Formula	Symmetry	System	Method	Distance from the Sc atom to its nearest neighbour, F (charge +1) [Å]	Displacement of the Sc atom from the lattice site (charge +1) [Å]	Distance from the Sc atom to its nearest neighbour, F (charge 0) [Å]	Displacement of the Sc atom from the lattice site (charge 0) [Å]	Distance from the Sc atom to its nearest neighbour, F (charge -2) [Å]	Displacement of the Sc atom from the lattice site (charge -2) [Å]
CaF2	Fm-3m	Sc on Ca's site	DD-RSH-CAM	2.15	0.01	2.32	0.00	2.32	0.16